Formula & Symmetry & Functional & Remark & Result \\
\hline
Mn$_{4}$O$_{9}$Ta$_{2}$ & #165 & HSE & without scattering by spins & κ$_{L}$ along a at 300 K (HSE06, BTE) 3.58 W/m·K; κ$_{ph}$,b (300 K, HSE06 BTE) 3.58 W/m·K; lattice part of the thermal conductivity parallel to c at 300 K (Boltzmann transport theory, HSE06 hybrid DFT) 4.23 W/m·K; directionally averaged lattice thermal conductivity κ$_{L}$ of the isotopically pure crystal at 300 K from the HSE06 phonon BTE 3.80 W/m·K; κ$_{ph}$ at 300 K along the most thermally conductive direction, from the BTE at the HSE06 level 4.23 W/m·K \\
Al$_{2}$Ca$_{2}$O$_{5}$ & #46 & HSE & - & κ$_{L}$ along a at 300 K (HSE06, BTE) 4.52 W/m·K; κ$_{ph}$,b (300 K, HSE06 BTE) 5.29 W/m·K; lattice part of the thermal conductivity parallel to c at 300 K (Boltzmann transport theory, HSE06 hybrid DFT) 6.07 W/m·K; Λ at κ$_{cum}$/κ$_{L}$ = 0.5 (HSE06 phonon BTE, 300 K) 30.8 nm; directionally averaged lattice thermal conductivity κ$_{L}$ of the isotopically pure crystal at 300 K from the HSE06 phonon BTE 5.30 W/m·K; 4ph share of the total scattering rate of heat-carrying phonons at 300 K (HSE06 phonon BTE) 9.2 % \\
Cu$_{2}$In$_{2}$MgS$_{5}$ & #8 & HSE & - & κ$_{L}$ along a at 300 K (HSE06, BTE) 5.01 W/m·K; κ$_{ph}$,b (300 K, HSE06 BTE) 6.09 W/m·K; lattice part of the thermal conductivity parallel to c at 300 K (Boltzmann transport theory, HSE06 hybrid DFT) 5.22 W/m·K; Λ at κ$_{cum}$/κ$_{L}$ = 0.5 (HSE06 phonon BTE, 300 K) 156.0 nm; directionally averaged lattice thermal conductivity κ$_{L}$ of the isotopically pure crystal at 300 K from the HSE06 phonon BTE 5.42 W/m·K; 4ph share of the total scattering rate of heat-carrying phonons at 300 K (HSE06 phonon BTE) 17.0 % \\
murdochite-type Ni6MnO8 & Fm-3m & HSE & without scattering by spins & κ$_{L}$ along a at 300 K (HSE06, BTE) 14.75 W/m·K; κ$_{ph}$,b (300 K, HSE06 BTE) 14.75 W/m·K; lattice part of the thermal conductivity parallel to c at 300 K (Boltzmann transport theory, HSE06 hybrid DFT) 14.75 W/m·K; directionally averaged lattice thermal conductivity κ$_{L}$ of the isotopically pure crystal at 300 K from the HSE06 phonon BTE 15.00 W/m·K; κ$_{ph}$ at 300 K along the most thermally conductive direction, from the BTE at the HSE06 level 14.75 W/m·K \\
BiGa2S4 & P4/nnc & HSE & - & κ$_{L}$ along a at 300 K (HSE06, BTE) 2.89 W/m·K; κ$_{ph}$,b (300 K, HSE06 BTE) 2.89 W/m·K; lattice part of the thermal conductivity parallel to c at 300 K (Boltzmann transport theory, HSE06 hybrid DFT) 6.54 W/m·K; Λ at κ$_{cum}$/κ$_{L}$ = 0.5 (HSE06 phonon BTE, 300 K) 49.2 nm; directionally averaged lattice thermal conductivity κ$_{L}$ of the isotopically pure crystal at 300 K from the HSE06 phonon BTE 4.17 W/m·K; 4ph share of the total scattering rate of heat-carrying phonons at 300 K (HSE06 phonon BTE) 8.1 % \\
Mg$_{2}$OS & #59 & HSE & - & κ$_{L}$ along a at 300 K (HSE06, BTE) 7.48 W/m·K; κ$_{ph}$,b (300 K, HSE06 BTE) 11.15 W/m·K; lattice part of the thermal conductivity parallel to c at 300 K (Boltzmann transport theory, HSE06 hybrid DFT) 5.89 W/m·K; Λ at κ$_{cum}$/κ$_{L}$ = 0.5 (HSE06 phonon BTE, 300 K) 10.1 nm; directionally averaged lattice thermal conductivity κ$_{L}$ of the isotopically pure crystal at 300 K from the HSE06 phonon BTE 8.39 W/m·K; 4ph share of the total scattering rate of heat-carrying phonons at 300 K (HSE06 phonon BTE) 13.7 % \\
KGdCuO3 & C2/m & HSE & without scattering by spins & κ$_{L}$ along a at 300 K (HSE06, BTE) 5.95 W/m·K; κ$_{ph}$,b (300 K, HSE06 BTE) 7.61 W/m·K; lattice part of the thermal conductivity parallel to c at 300 K (Boltzmann transport theory, HSE06 hybrid DFT) 2.02 W/m·K; directionally averaged lattice thermal conductivity κ$_{L}$ of the isotopically pure crystal at 300 K from the HSE06 phonon BTE 5.18 W/m·K; κ$_{ph}$ at 300 K along the most thermally conductive direction, from the BTE at the HSE06 level 7.61 W/m·K \\
Al$_{3}$NbO$_{14}$Si$_{2}$Sr$_{3}$ & #150 & HSE & - & κ$_{L}$ along a at 300 K (HSE06, BTE) 2.16 W/m·K; κ$_{ph}$,b (300 K, HSE06 BTE) 2.16 W/m·K; lattice part of the thermal conductivity parallel to c at 300 K (Boltzmann transport theory, HSE06 hybrid DFT) 3.14 W/m·K; Λ at κ$_{cum}$/κ$_{L}$ = 0.5 (HSE06 phonon BTE, 300 K) 14.9 nm; directionally averaged lattice thermal conductivity κ$_{L}$ of the isotopically pure crystal at 300 K from the HSE06 phonon BTE 2.51 W/m·K; 4ph share of the total scattering rate of heat-carrying phonons at 300 K (HSE06 phonon BTE) 14.7 % \\